{"compound": "SrAuNi4", "space_group": "P-6m2", "method": "DFT-PBEsol", "density of states within about 0.2 eV of the Fermi energy [states/eV per atom]": 0.991, "DOS spin polarization near E_F [%]": -54.25, "largest atomic spin magnetic moment [Bohr magnetons]": 0.466}
{"compound": "rhombohedral Sb₂Se₂Te", "space_group": "No. 160", "method": "DFT (r2SCAN)", "remark": "doubtful: it includes the strain energy of another functional's geometry", "enthalpy of formation [eV/atom]": -0.23}
{"compound": "tetragonal BaCaMnCoO₅", "space_group": "No. 139", "system": "uniaxial strain ∥ [001]: +2%, transverse dimensions constant", "method": "DFT-PBEsol", "remark": "doubtful", "total energy per atom referenced to zero strain [meV atom⁻¹]": 2.593, "uniaxial stress (tension positive) [GPa]": 3.755}
{"compound": "rhombohedral Ti₅VAlC₃", "space_group": "No. 160", "system": "uniaxial strain ∥ [0001]: +1%, transverse dimensions constant", "method": "DFT-PBEsol", "calculated energy gap [eV]": 0.00}
{"compound": "trigonal ScAl₅B₂N₈", "space_group": "No. 156", "method": "DFT-PBEsol", "reciprocal of the direction-averaged inverse hole effective mass [m_0]": 1.036}
{"compound": "Cs2UI6", "space_group": "P-3m1", "method": "HSEsol", "magnetic moment per atom [μB per atom]": 0.22}
{"compound": "tetragonal SrEu₄Ag₅", "space_group": "No. 123", "method": "DFT (r2SCAN)", "volume per atom [Å³/atom]": 27.6}
{"compound": "cubic MgTi₂O₄", "space_group": "No. 227", "method": "PBEsol+DMFT", "largest persistent d-electron local moment in the paramagnet [Bohr magnetons]": 0.400, "largest equal-time local magnetic moment of any d shell [Bohr magnetons]": 1.347, "quasiparticle mass enhancement 1/Z": 1.739}
{"compound": "Hg3S2Se", "space_group": "P63mc", "system": "+3% biaxial strain in the (0001) plane", "method": "hybrid DFT (HSE06)", "calculated E_g^dir [eV]": 0.162, "total energy per atom referenced to zero strain [meV atom⁻¹]": 14.47, "⟨σ_∥⟩ (tension positive) [GPa]": 2.696}
{"compound": "monoclinic OsRuRh₈", "space_group": "No. 10", "system": "-3% biaxial strain parallel to (100), zero out-of-plane strain", "method": "DFT (r2SCAN)", "remark": "doubtful: the average over energy may be far from the value at the Fermi level itself, and can even change the other way", "density of states within about 0.2 eV of the Fermi energy [states/eV per atom]": 1.037}
{"compound": "Mn2VS4", "space_group": "C2/m", "method": "SevenNet-0 (machine-learned potential)", "remark": "without LO-TO splitting", "highest optical phonon frequency at Γ [cm^-1]": 302}
{"compound": "Ca4Ti3O10", "space_group": "I4/mmm", "method": "hybrid DFT (HSE06)", "calculated E_g^dir [eV]": 3.859}
{"compound": "BeZnTe2", "space_group": "Pm", "system": "Pm order with 50% unlike pairs", "method": "HSEsol", "remark": "doubtful: it includes the strain energy of another functional's geometry", "relative energy vs. Pna21 ordering [meV atom⁻¹]": 12.27}
{"compound": "monoclinic Zr₅VC₆", "space_group": "No. 12", "system": "under biaxial strain of -0.75% in the (001) plane", "method": "DFT-PBEsol", "volume per atom [Å³/atom]": 11.9}
{"compound": "monoclinic SrZrFe₄Ge₄", "space_group": "No. 12", "system": "nonmagnetic calculation", "method": "DFT-PBEsol", "density of states within about 0.2 eV of the Fermi energy [states/eV per atom]": 1.234}
{"compound": "Y2GeCl2", "space_group": "R-3m", "method": "DFT (r2SCAN)", "calculated energy gap [eV]": 0.29}
{"compound": "triclinic AlGaP₂Te₄Se₄", "space_group": "No. 1", "system": "-0.5% [100] uniaxial strain", "method": "DFT (r2SCAN)", "effective mass of electrons [m_0]": 0.61}
{"compound": "trigonal Sr₃Fe₂PbO₉", "space_group": "No. 164", "method": "DFT (r2SCAN)", "magnetic moment per atom [μB per atom]": 0.53}
{"compound": "In2Ag2Sn3", "space_group": "I4/mmm", "method": "MS1", "density of states within about 0.2 eV of the Fermi energy [states/eV per atom]": 0.403}
{"compound": "trigonal MoW₂Se₄Te₂", "space_group": "No. 156", "method": "DFT (LDA)", "remark": "doubtful: it includes the strain energy of another functional's geometry", "enthalpy of formation [eV/atom]": -0.45}
{"compound": "monoclinic IrCo₂NiGe₄", "space_group": "No. 6", "method": "MACE-MPA-0 (machine-learned potential)", "bulk modulus B [GPa]": 144}
{"compound": "trigonal Gd₂Pd₆In", "space_group": "No. 164", "method": "hybrid DFT (HSE06)", "magnetic moment per atom [μB per atom]": 1.60}
{"compound": "tetragonal Mn₆C₂O", "space_group": "No. 136", "method": "DFT (r2SCAN)", "magnetic moment per atom [μB per atom]": 1.99}
{"compound": "cubic CoAl₇", "space_group": "No. 225", "method": "SevenNet-0 (machine-learned potential)", "enthalpy of formation [eV/atom]": -0.08}